Simulation summary

Formula  Case  Method  Work function φ [eV]
SrIrNiSb2  slab cut parallel to the (100) plane, about 11 Å thick, orientation given in the ordered crystal's axes, with rhodium in place of the outermost iridium  TM  3.9